Ti2ZnN in Cmcm, (001) surface, 6.2 Å film by GGA-PBEsol -> density of states within about 0.2 eV of the Fermi energy 0.741 states/eV per atom
(311)-oriented MgPt3 surface in Pm-3m, thickness t = 10.6 Å by r²SCAN+D3(BJ)+SOC -> density of states within about 0.2 eV of the Fermi energy 0.778 states/eV per atom
(100)-oriented TaRuRhGa surface in I-4m2, thickness t = 6.2 Å by HISS -> density of states within about 0.2 eV of the Fermi energy 0.655 states/eV per atom
NbMo in Fd-3m by optB88-vdW -> density of states within about 0.2 eV of the Fermi energy 0.645 states/eV per atom, average electron speed at the Fermi level 7.935 10⁵ m/s
(100)-oriented Sr2Ni3 surface in Immm, thickness t = 6.3 Å by BLYP -> density of states within about 0.2 eV of the Fermi energy 1.283 states/eV per atom
(10-10)-oriented In2AlAs3 surface in P-3m1, thickness t = 6.8 Å by LDA -> density of states within about 0.2 eV of the Fermi energy 0.223 states/eV per atom
Y4HfRh5 in P4/mmm, (110) surface, 9.4 Å film by vdW-DF3-opt1 -> density of states within about 0.2 eV of the Fermi energy 0.709 states/eV per atom
(11-20)-oriented IrCo3Ni2 surface in P3m1, thickness t = 7.7 Å by HISS -> density of states within about 0.2 eV of the Fermi energy 0.173 states/eV per atom, spin polarisation of the electronic states near the Fermi level 23.84 %
MgYPt2Si2 in P-3m1 by r²SCAN -> density of states within about 0.2 eV of the Fermi energy 0.351 states/eV per atom
V2CrCo in P4/mmm by r²SCAN (remark: doubtful) -> density of states within about 0.2 eV of the Fermi energy 0.810 states/eV per atom, average electron speed at the Fermi level 2.454 10⁵ m/s, spin polarisation of the electronic states near the Fermi level 76.65 %, maximum site-projected spin moment 1.257 μ_B
(001)-oriented Ru4Ni surface in Immm, thickness t = 13.1 Å by HSE06 -> density of states within about 0.2 eV of the Fermi energy 0.704 states/eV per atom
RuCo2PtAl4, slab cut parallel to the (11-20) plane, ~8 Å slab cut parallel to {110} of the cubic parent structure, with Ga occupying the outermost Al sites by HSE06 (remark: doubtful) -> density of states within about 0.2 eV of the Fermi energy 0.321 states/eV per atom